DFT results

We ran SevenNet-l3i5 (machine-learned potential) on Nb2CN (P4/mmm) (+0.75% shear strain between [110] and [001]) and found that its strain energy per atom is 0.147 meV per atom and its shear stress is 0.548 GPa.